DFT results

Calculations on SiF$_4$ on fluorinated monoclinic HfO$_2$(001) with F_br at 7.6 nm⁻² (associative (non-dissociative) adsorption at 0.95 nm⁻²) with r²SCAN+rVV10 (remark: one of several forms of this termination; the surface is metastable, as it has a lower form; at best metastable, as a reacted form is lower in r2SCAN+rVV10) yield a minimum F-Hf distance between adsorbate F and surface Hf of 2.23 Å, a minimum Si-O distance between adsorbate Si and surface O of 1.66 Å and a largest change in Si–F bond distance upon adsorption of 0.268 Å.